Computed values

Crystal & Symmetry & Theory & Remark & Result \\
\hline
orthorhombic Be$_2$O$_7$Rb$_2$Si$_2$ & Pnn2 & r2SCAN meta-GGA & without LO-TO splitting & maximum zone-center phonon frequency (no LO-TO splitting) 1167 cm⁻¹ \\
tetragonal AgGaHg$_2$S$_4$ & I$\bar{4}$2m & HSE06+SOC & - & thermoelectric power of the undoped crystal parallel to the a axis at 900 K -508 μV K⁻¹; Seebeck coefficient along c at zero doping and T = 900 K -511 μV K⁻¹ \\
monoclinic Ag$_2$Al$_2$STe$_3$ & C2 & r2SCAN+SOC & - & largest principal value of the undoped σ/τ tensor at 900 K 0.00018 ×10¹⁸ per Ω m s; σ/τ (no doping, second principal direction, T = 900 K) 0.00017 ×10¹⁸ per Ω m s; intrinsic conductivity per relaxation time σ/τ at 900 K along the least conductive axis 0.00016 ×10¹⁸ per Ω m s \\
trigonal BaO$_6$PdTe & P312 & r2SCAN meta-GGA & - & Ba RMS displacement per axis at 298 K 0.092 Å; Pd RMS displacement per axis at 298 K 0.068 Å; Te RMS displacement per axis at 298 K 0.068 Å; O RMS displacement per axis at 298 K 0.093 Å \\